molybdenum–bismuth neutral-atom pair in isolation, lowest state found, referenced to the free atoms | scalar-relativistic Hartree-Fock (remark: not checked against measurements; lacks spin-orbit coupling, which matters here) | interaction energy (1.2 Å apart) 140.5 eV | interaction energy (1.3 Å apart) 97.30 eV | interaction energy (1.4 Å apart) 68.04 eV | interaction energy (1.5 Å apart) 47.01 eV | interaction energy (1.6 Å apart) 32.35 eV | interaction energy (1.8 Å apart) 15.59 eV
gas-phase reaction TiEt(NMe2)3 → TiH(NMe2)3 + C2H4 | transition-state theory on r2SCAN-D4//PBE0-D3(BJ) (remark: not checked against measurements) | log10 of the high-pressure rate constant in s⁻¹ (200 °C) -4.5 | log10 of the high-pressure rate constant in s⁻¹ (300 °C) -1.5 | log10 of the high-pressure rate constant in s⁻¹ (400 °C) 0.7
bare Si(001) slab with the (2×1) reconstruction, band of the bend of SiH bonded to two Si and Sn (the lower in wavenumber of 2 such; one mode per cell) at the reacting site after the step SiH4(g) → SiH3* + H* (at the two atoms of one dimer (bare Si and bare Sn)), in-plane cell area of 2.4 nm² | rev-vdW-DF2 (remark: not checked against measurements; the product may have lower forms) | infrared intensity (per cell, field normal to the surface) 0.5 km/mol
an O vacancy near the interface of amorphous HfO2 on amorphous InGaZn4O7, 1.0 Å into the amorphous HfO2 from interface 1, total charge +2, reaction: H in the O vacancy + H on a nearby anion → the vacancy + H2 | r2SCAN + harmonic transition-state theory (remark: one path at one site in one model; only H's modes are counted; no tunnelling; not checked against measurements) | kinetic isotope effect on the forward rate, hydrogen over deuterium (at 125 °C) 2.8 | kinetic isotope effect on the forward rate, hydrogen over deuterium (at 400 °C) 2.0
reaction Al(N(CH3)2)(dmap)* → Al(dmap)* + N(CH3)2* on Al/Ni-terminated NiAl(110), dmap: 1-dimethylamino-2-propoxide | r2SCAN+rVV10//rev-vdW-DF2 (remark: the same calculation in rev-vdW-DF2 missed its lab check) | activation barrier from the adsorbed reactant 1.11 eV
amorphous In-Ga-Zn-O (In:Ga:Zn = 1:2:1), O atom (neighbours Ga at 1.94 Å (which has 5 O), Zn at 2.02 Å (4 O), Ga at 2.03 Å (4 O), In at 2.31 Å (4 O); 1.83 Å from the defect) at an O vacancy holding one H (charge 0; as H on metal; the missing O was bonded to 1 In and 2 Ga; nearest metals In at 1.5 Å, Ga at 1.8 Å, Zn at 2.3 Å, Ga at 2.8 Å and Zn at 3.7 Å) | LAK on r2SCAN geometries (remark: a learned potential made the glass; this form is never the stable one in HSE06) | net s spin on the atom (in its PAW sphere) 0.005 electrons | net p spin on the atom (in its PAW sphere) 0.070 electrons
3C-SiC (F-43m), Y on Si's site, charge -1, no free-carrier scattering, 1e20 defects/cm³, 300 K, relaxation-time approximation | PBEsol (partly with r2SCAN force constants) + T-matrix and Boltzmann transport (remark: the same calculation in r2SCAN missed its lab check on dopants that give free carriers; the defect's scattering is probably a little low; may not be converged in the phonon mesh; from a small supercell, whose images affect the defect strongly) | phonon frequency (below which 50% of the heat is carried) 2.7 THz | phonon mean free path (below which 50% of the heat is carried) 460 nm
amorphous In-Ga-Zn-O (In:Ga:Zn = 10:1:1), In atom (bonded to 5 O; 3.09 Å from the defect) at interstitial H (charge -1; as a hydroxyl; nearest metals In at 2.6 Å, Ga at 2.7 Å, In at 2.7 Å, In at 3.1 Å and Zn at 3.2 Å) | LAK on r2SCAN geometries (remark: such values missed their lab check, which had only other elements; a learned potential made the glass; metals trap two of the electrons, and in HSE06 such forms are almost never as stable as charge +1; includes a lasting rearrangement of the glass) | quadrupole coupling C_Q of ¹¹⁵In 143 MHz
the gas-phase dissociative ionization e⁻ + GeH3(NHMe) → GeH2(NHMe) + H⁺ + 2 e⁻ | r2SCAN-D4//ωB97X-D3(BJ) (remark: not checked against measurements) | thermochemical threshold energy at 0 K 16.83 eV
the reaction Ir(EtCp)(cod)* → Ir(cyclo[CCH2CH2CHCHCH2CH2CH])(EtCp)* + H* on Ir(111) precovered with 7.4 O per nm², 1.61 nm² cell, cod: 1,5-cyclooctadiene | optB88-vdW//rev-vdW-DF2 (remark: the same calculation in rev-vdW-DF2 missed its lab check on clean surfaces' barriers; any barrier to entering the layer is left out) | energy of the transition state relative to the gas-phase reactant -0.43 eV
the reaction C2H5* → C2H4* + H* on Mo(110) | RPBE//rev-vdW-DF2 | activation barrier from the adsorbed reactant 0.35 eV
amorphous In-Ga-Zn-O (In:Ga:Zn = 4:2:3), O atom (bonded to 1 In, 1 Ga and 2 Zn; 2.50 Å from the defect) at interstitial H (charge -1; as a hydroxyl; nearest metals In at 2.3 Å, Zn at 2.5 Å, In at 2.6 Å, Zn at 2.8 Å and In at 2.9 Å) | r2SCAN (remark: such values missed their lab check; a learned potential made the glass; metals trap two of the electrons, and in HSE06 such forms are almost never as stable as charge +1; includes a lasting rearrangement of the glass) | quadrupole coupling C_Q of ¹⁷O -2.86 MHz | field-gradient asymmetry η 0.80
gas-phase ion-pair dissociation e⁻ + SnFI2 → SnI2⁺ (rearranged) + F⁻ + e⁻ | CCSD(T)//ωB97X-D3(BJ) (remark: not checked against measurements) | thermochemical threshold energy at 0 K 8.57 eV
clean (10-10) surface of AlN, C atom (bonded to O, and to Al of the surface) of intact adsorbed CO, adsorbed at an areal density of 1.08/nm² | PBEsol ΔSCF on r2SCAN+rVV10 geometries (remark: not checked against measurements; less sure, as electrons probably drifted into a level that the hole pulls down) | core-level C 1s binding-energy shift (relative to C bonded to O in gaseous CO) -3.64 eV
OSG network (SiCOH) of composition Si30C10O55H30 with a third as many CH3 groups as silicon atoms, one H2 molecule, at the saddle point for passage through one cell's bottleneck, whose centre lies 2.11 Å from the closest atom of the undistorted glass network, closest approach 2.25 Å between H and H | r2SCAN+rVV10 (remark: the glass is a bond-switching model; the top is approximate, as no saddle converged) | harmonic wavenumber of the guest with the glass held still (highest mode) 4440 cm-1 | harmonic wavenumber of the guest with the glass held still (2nd highest mode) 560 cm-1 | harmonic wavenumber of the guest with the glass held still (3rd highest mode) 340 cm-1 | harmonic wavenumber of the guest with the glass held still (4th highest mode) 280 cm-1 | harmonic wavenumber of the guest with the glass held still (5th highest mode) 140 cm-1
N diffusion into the Rh(100) surface, N coverage 1.7 atoms/nm², from the most stable surface site to the most stable subsurface site up to 2.15 Å deep | BEEF-vdW + harmonic transition-state theory on rescaled rev-vdW-DF2 geometries and vibrations | log10 of the rate constant in s⁻¹ (200 °C) -3.5 | log10 of the rate constant in s⁻¹ (300 °C) -0.7 | log10 of the rate constant in s⁻¹ (400 °C) 1.3
α-cristobalite SiO2(101) surface with a single-silanol density of 4.9 nm⁻², reaction O-SiMe2(NMe2)* + MeOH → O-SiMe2(OMe)* + HNMe2 (co-reactant's ligand exchange; following O-H* + SiMe2(NMe2)2 → O-SiMe2(NMe2)* + HNMe2; the grafted Si is bonded to one O of the surface), A = 1.63 nm² per surface cell | r2SCAN+rVV10 | length of the new Si-O bond in the product 1.67 Å | length of the new H-O bond in the product 0.98 Å
amorphous InGaZnO4 with 6.9 OH per nm², Ga atom (in CH4GaO; bonded to C and O, and to 2 O of the surface) of the adsorbed product of the step O-GaMe2* + H2O → O-GaMe(OH)* + CH4 (earlier: GaMe3 binds at O-H and loses Me as CH4), coverage 0.86 per nm² | r2SCAN ΔSCF on r2SCAN+rVV10 geometries (remark: its lab check passed, but had no case like this; one small patch, and a learned potential made the glass; the surface is metastable, as it has a lower form; its calibration, in a metal, may not carry over; the product may have lower forms) | core-level Ga 2p3/2 binding energy (from the vacuum level of the adsorbate-free surface, calibrated to one measured line) 1122.44 eV
fluorinated w-ZnO(10-10) (11.9 F/nm²), ligand transfer F* + HI → I* + HF, which hands I to a top Zn atom (originally bonded to 4 F and 1 O), surface area of 1.34 nm² per cell | rev-vdW-DF2//r2SCAN+rVV10 (remark: not checked against measurements; the surface is metastable, as it has a lower form) | adsorption energy before reaction (negative if bound) -0.29 eV | reaction energy (from the separated reactants to the separated products) -0.78 eV | reaction energy (from the separated reactants to the adsorbed products, before desorption) -0.88 eV | desorption energy of the gaseous product 0.09 eV
Pd(111) with one top-layer Pd atom replaced by C, relaxed C position: off-site | r2SCAN+rVV10 on rescaled rev-vdW-DF2 geometries (remark: the same calculation in rev-vdW-DF2 missed its lab check on pure metals) | substitution energy (C taken from gaseous CH4 minus 2 H2, Pd returned to solid Pd) 2.27 eV | segregation energy (from the like site 4.5 Å deep, negative if this site is favored) -0.52 eV
yttrium-doped GaN, hexagonal BN-like polymorph with planarity enforced, 16.7% cation-site doping, wz (0001) in-plane lattice, ε_∥ = +3%, 1 SQS, Ga40Y8N48 | HSE06 on r2SCAN+rVV10 geometries (remark: this method missed its lab check) | computed band gap (counting any defect levels) 2.45 eV
first intermediate in the aqueous cleavage of the Si-O bond of Si(CH3)(OH)2-OSiH3 (a cluster model of a low-k organosilicate) by HF with HCl, 3 further explicit waters, etchant at 1 mol/L, its parts already together, associative path; at this point: adduct | B3LYP-D4/C-PCM | Si-O distance (bond to the leaving group) 1.658 Å | Si-F distance (new bond) 1.712 Å | angle between the new bond and the bond to the leaving group 93 degrees
wurtzite-type AlN with beryllium substituted on 4.17% and zirconium on 4.17% of the cation sites, 0 GPa, Al44Be2Zr2N48 quasirandom supercell, single configuration | PBEsol (remark: the same calculation in r2SCAN+rVV10 missed its lab check) | optical permittivity perpendicular to c 4.76 | optical permittivity along c 5.02
C6H6 adlayer on the Si-terminated TiSi(210) surface (b < c < a), in-plane cell area 1.95 nm² | optB88-vdW//rev-vdW-DF2 (remark: not checked against measurements) | mean adsorption energy per adsorbate (negative if bound) (4.1 per nm²) -0.76 eV